(H₃O)KSO₄ (space group #14)
functional: r2SCAN+rVV10
magnetic moment: 0.00 μ_B/atom